| formula | symmetry | system | functional | electronic density of states near the Fermi level (within about 0.4 eV) [states/eV per atom] |
|---|---|---|---|---|
| Mg₄CuGa | I422 | Ag dopant on a Mg site, 1 out of 16 | TM | 0.365 |
| YZn₆Ga₂ | P4/mmm | - | BEEF-vdW | 0.254 |